Computed values

PBEsol gives V$_{2}$Ti$_{3}$CN$_{4}$ (R3m, #160) (pressurized to 12 GPa) a ΔV/V$_{0}$ of -3.527 %.
PBE gives SnNiPF (P4/mmm) (at 12 GPa) a ΔV/V$_{0}$ of -13.31 %.
r2SCAN gives InCuAg$_{2}$ (P3m1, #156) (pressurized to 6 GPa) a ΔV/V$_{0}$ of -6.066 %.
PBE gives Cd$_{6}$S$_{3}$Se$_{2}$Te (P4/mmm, #123) (pressurized to 2 GPa) a ΔV/V$_{0}$ of -2.971 %.